Simulation summary

| Formula | Case | Theory | Remark | Al 2p3/2 binding energy shift relative to the substrate peak [eV] |
|---|---|---|---|---|
| bare AlN(10-10) surface | surface Al atom (bonded to 3 N, and to Cl of the adsorbate; level with the adsorbate-free surface's top heavy atom) beside intact adsorbed SiHCl3, adsorbed at a surface density of 1.08 × 10¹⁴ per cm² | HSE06 ΔSCF on r2SCAN+rVV10 geometries | its lab check passed, but had no case like this; partly dissociated, with a bond stretched by over 18%; at best metastable, as a reacted form is lower | 0.52 |